Formula & Symmetry & Method & Bulk modulus K [GPa] \\
\hline
AlGeTe & R3̄m, no. 166 & r2SCAN+D4 & 30 \\
Sc₃Hf₆Ti₃AsTe₂₃ & P31m, no. 157 & r2SCAN & 24 \\
ZnIn₃Al₃SnN₈ & P1, no. 1 & r2SCAN+rVV10 & 169 \\
Pd₅AuSn₂ & P4/mmm, no. 123 & r2SCAN & 161 \\
NdGeSbO₆ & P312, no. 149 & r2SCAN & 161 \\
olivine-type CaYGaO₄ & - & r2SCAN & 129 \\
Na₂Si(PO₄)₂ & P3̄, no. 147 & r2SCAN & 74 \\
LuCoSi & P4/nmm, no. 129 & r2SCAN & 107 \\
SrRuO₄ & I4₁/a, no. 88 & r2SCAN & 73 \\
PdIn & P2₁3, no. 198 & r2SCAN & 124 \\
ordered K₁.₅Na₁.₅SbO₄ & P2, no. 3 & PBEsol & 64 \\
KGe3P3 & Pbam & r2SCAN+rVV10 & 31 \\
CsRbGa₂O(BO₃)₂ & C222₁, no. 20 & r2SCAN & 31 \\
Na₃TlLa₄Se₈ & R3̄m, no. 166 & r2SCAN & 36 \\
MoIr₂ & Cmcm, no. 63 & r2SCAN & 353 \\
CuTi₄S₈ & F4̄3m, no. 216 & r2SCAN & 75 \\